Simulation summary

Task: estimate the transition-state theory on r2SCAN+rVV10 result for one Kr atom in vitreous LaAlO3 (at one cell's bottleneck, in a ring of 1 Al, 4 La and 5 O atoms, centred 1.32 Å from the nearest atom of the undisturbed glass, closest contact Kr to O 2.73 Å) (remark: not checked against measurements; a learned potential made the glass; bonds of the glass change; a lower path may be missing; uncertain by an order of magnitude or more; a real film may be far more permeable).
Answer: decimal logarithm of the permeability P (mol m⁻¹ s⁻¹ Pa⁻¹) of that simulation cell in the dilute-gas limit at 25 °C -95.3, decimal logarithm of the permeability P (mol m⁻¹ s⁻¹ Pa⁻¹) of that simulation cell in the dilute-gas limit at 200 °C -65.3 and decimal logarithm of the permeability P (mol m⁻¹ s⁻¹ Pa⁻¹) of that simulation cell in the dilute-gas limit at 400 °C -50.1

Q: What does transition-state theory on r2SCAN+rVV10 give for one Kr atom in vitreous Nb2O5 (at one cell's bottleneck, in a ring of 5 Nb and 5 O atoms, centred 1.97 Å from the nearest atom of the undisturbed glass, closest contact Kr to O 2.53 Å) (remark: not checked against measurements; a learned potential made the glass; bonds of the glass change; one of the path's saddles is unconfirmed, so the barrier may be too low; uncertain by an order of magnitude or more; a real film may be far more permeable)?
A: The decimal logarithm of the permeability P (mol m⁻¹ s⁻¹ Pa⁻¹) of that simulation cell in the dilute-gas limit at 25 °C is -78.6, the decimal logarithm of the permeability P (mol m⁻¹ s⁻¹ Pa⁻¹) of that simulation cell in the dilute-gas limit at 200 °C is -54.9 and the decimal logarithm of the permeability P (mol m⁻¹ s⁻¹ Pa⁻¹) of that simulation cell in the dilute-gas limit at 400 °C is -43.0.

Task: estimate the transition-state theory on r2SCAN+rVV10 result for one NO molecule in low-density amorphous SiO2 (at one cell's bottleneck, centred 3.44 Å from the nearest atom of the undisturbed glass, closest contact O to O 3.07 Å) (remark: not checked against measurements; the glass is a bond-switching model; the search can miss sites where the gas takes an electron or reacts; what the saddle joins is unconfirmed; the top is approximate, as no saddle converged; uncertain by an order of magnitude or more; a real film may be far more permeable).
Answer: decimal logarithm of the permeability P (mol m⁻¹ s⁻¹ Pa⁻¹) of that simulation cell in the dilute-gas limit at 25 °C -10.7, decimal logarithm of the permeability P (mol m⁻¹ s⁻¹ Pa⁻¹) of that simulation cell in the dilute-gas limit at 200 °C -11.6, decimal logarithm of the permeability P (mol m⁻¹ s⁻¹ Pa⁻¹) of that simulation cell in the dilute-gas limit at 400 °C -12.0 and decimal logarithm of the permeability P (mol m⁻¹ s⁻¹ Pa⁻¹) of that simulation cell in the dilute-gas limit at 900 °C -12.2

Task: estimate the transition-state theory on r2SCAN+rVV10 result for one CO molecule in vitreous As2Se3 (at one cell's bottleneck, centred 2.23 Å from the nearest atom of the undisturbed glass, closest contact C to Se 3.00 Å) (remark: not checked against measurements; a learned potential made the glass; a lower path may be missing; uncertain by an order of magnitude or more; a real film may be far more permeable).
Answer: decimal logarithm of the permeability P (mol m⁻¹ s⁻¹ Pa⁻¹) of that simulation cell in the dilute-gas limit at 25 °C -30.4, decimal logarithm of the permeability P (mol m⁻¹ s⁻¹ Pa⁻¹) of that simulation cell in the dilute-gas limit at 200 °C -24.8 and decimal logarithm of the permeability P (mol m⁻¹ s⁻¹ Pa⁻¹) of that simulation cell in the dilute-gas limit at 400 °C -21.8